YRh2Zn in P4/mmm by DFT (r2SCAN) => V/N 16 Å³/atom
BaSrCoF6 in P-31c by r²SCAN+U => shortest Co–F bond length 2.06 Å, shortest Sr–F bond length 2.40 Å, shortest Ba–F bond length 2.61 Å
TiNi5Zn2 in No. 139 by DFT (r2SCAN) => imaginary part of the interband dielectric function at 3 eV 15, imaginary part of the interband dielectric function at 5 eV 6.6
Sr2Np2O7 in P21/m by r²SCAN+U => shortest Np–O bond length 1.94 Å, shortest Sr–O bond length 2.49 Å
Sr2MnPaO6 in I4/mmm by hybrid DFT (HSE06) => highest Mn on-site moment magnitude within atom-centered spheres 3.30 Bohr magnetons
ZrIrSn in No. 190 by DFT (r2SCAN) => perceptual lightness L* 77, CIELAB a* -2, b* (CIELAB color) 5, chroma C* 5
Hf2Ni5Ir in No. 55 by DFT (r2SCAN) => shortest Hf–Ni bond length 2.61 Å, NN Ni–Ni separation 2.62 Å, shortest Ni–Ir bond length 2.65 Å
NdCuGe2 in No. 63 by DFT (r2SCAN) => heat of formation -0.6 eV per atom
C8H14O8 in No. 2 by r²SCAN+rVV10 => mh* (13° from a) 11 m0, hole effective mass along a direction 14° from [01−1] 25 m0
TiSbS4 in No. 10 by r²SCAN+rVV10 => magnitude of CQ(Sb) 38.2 MHz, highest pure quadrupole resonance frequency of antimony 10.6 MHz
Cs2AuBr7 in No. 139 by r²SCAN+rVV10 => me* (∥ ab) 0.24 m0
FrYTe2 in No. 166 by r²SCAN shifted to the HSE06 gap + SOC => static index of refraction (electronic only) 2.49, electronic dielectric constant 6.22, refractive index at 589 nm 2.85, double refraction at long wavelengths 0.069, birefringence value (Δn) at λ = 589 nm 0.115, direct-transition absorption onset at α = 1 × 10⁴ cm⁻¹ 2.39 eV
Sr2Pt4Al3Ge in P-4m2 by DFT (r2SCAN) => magnitude of CQ(Ge) 11.7 MHz, highest pure quadrupole resonance frequency of germanium 1.95 MHz
C12H8F3N3O in P-1 by hybrid DFT (HSE06) => calculated band gap 3.4 eV
Ba2TmPaS6 in No. 14 by r²SCAN+rVV10 shifted to the HSE06 gap => static index of refraction (electronic only) 2.38, electronic dielectric constant 5.64, refractive index at 589 nm 2.53, double refraction at long wavelengths 0.009, birefringence value (Δn) at λ = 589 nm 0.012, Abbe number 11
Li2Ge3I8 in No. 12 by r²SCAN+rVV10 => average Bader volume of Li 4.2 Å3, average Bader volume of Ge 19.2 Å3, average Bader volume of I 45.5 Å3
MnAu4Sn in P4/mmm, 119Sn Mössbauer spectrum by DFT (r2SCAN) => δ(Sn) relative to CaSnO3 or SnO2 2.48 mm/s, Sn Mössbauer ΔEQ 0.51 mm/s, principal EFG component Vzz at the Sn site -6.19 ×10²¹ V/m², (Vxx − Vyy)/Vzz at the Sn site 0.00
YMg7 in No. 139 by DFT (r2SCAN) => calculated band gap 0.0 eV
KCaF3 in Pnma by r²SCAN shifted to the HSE06 gap => direct-transition absorption onset at α = 1 × 10⁴ cm⁻¹ 9.02 eV, calculated absorption threshold measured from the band-gap energy 0.05 eV, direct-transition absorption onset at α = 10 × 10⁴ cm⁻¹ 9.70 eV, optical absorption coefficient for vertical transitions at a wavelength of 589 nm 0.00 per μm, ideal solar cell efficiency η (thickness L = 0.5 μm, direct absorption) 0.0 %
Y4Rh2Ir in No. 166 by DFT (r2SCAN) => V/N 23 Å³/atom
tetragonal Ru2Sn3, Sn-119 Moessbauer spectrometry by DFT (r2SCAN) => ⟨δ⟩ relative to CaSnO3 or SnO2 1.92 mm/s
Mg8Au6Al in No. 148 by DFT (r2SCAN) => average net Bader charge per Mg atom 1.56 e, average net Bader charge per Au atom -2.35 e, average net Bader charge per Al atom 1.63 e
AcMg2In2 in No. 139 by DFT (r2SCAN) => reflectance dip wavelength 480 nm, reflectivity at the dip 51 %
Ba4SrInGa5 in No. 187 by DFT (r2SCAN) => imaginary part of the interband dielectric function at 0.5 eV 32, imaginary part of the interband dielectric function at 0.75 eV 24, imaginary part of the interband dielectric function at 1 eV 27, imaginary part of the interband dielectric function at 1.25 eV 28, imaginary part of the interband dielectric function at 1.5 eV 18, imaginary part of the interband dielectric function at 2 eV 17
Ba2AlRuO6 in No. 166 by r²SCAN shifted to the HSE06 gap => static index of refraction (electronic only) 2.28, electronic dielectric constant 5.19, refractive index at 589 nm 2.46, double refraction at long wavelengths 0.110, birefringence value (Δn) at λ = 589 nm 0.190, direct-transition absorption onset at α = 1 × 10⁴ cm⁻¹ 2.78 eV
NbZn16 in No. 63 by DFT (r2SCAN) (remark: metallic, and in good metals electrons carry most of the heat) => B/G 2.62, vl 4.48 km/s, transverse elastic wave velocity vt 2.25 km/s, average acoustic velocity 2.53 km/s, Debye temperature (ΘD) 308 K, glass limit of κ_lat 0.84 W/mK
Rb2VCl6 in No. 71 by r²SCAN+U+rVV10 shifted to the HSE06 gap => static index of refraction (electronic only) 1.90, electronic dielectric constant 3.60, refractive index at 589 nm 2.00, double refraction at long wavelengths 0.054, birefringence value (Δn) at λ = 589 nm 0.074, direct-transition absorption onset at α = 1 × 10⁴ cm⁻¹ 2.70 eV
Mg5PdCu4 in P4/mmm by DFT (r2SCAN) => orbital-resolved DOS at EF for Pd 4d (eV⁻¹ per Pd atom) 0.17, orbital-resolved DOS at EF for Cu 3d (eV⁻¹ per Cu atom) 0.058
NiRhPt6 in No. 123 by DFT (r2SCAN) => perceptual lightness L* 89, CIELAB a* -1, b* (CIELAB color) 2, chroma C* 2
Pt2B in No. 62 by DFT (r2SCAN) => product of resistivity and electron mean free path along the least favourable axis 15.7 ×10⁻¹⁶ Ω m²
Sr2PtAu2 in No. 12 by DFT (r2SCAN) => perceptual lightness L* 70, CIELAB a* 0.00, b* (CIELAB color) -1, chroma C* 1
Mg6CrN5 in No. 193 by DFT (r2SCAN) => net spin moment 0.0 Bohr magnetons per atom